Calculated properties

formula & space group & case & method & density of states within about 0.4 eV of the Fermi level [states/eV per atom] \\
\hline
MoAl5 & P6322 & neutral Mo vacancy, 48-atom cell & rev-vdW-DF2 & 0.242 \\
Li5Sn2 & R-3m, rhombohedral & - & RPBE & 0.169 \\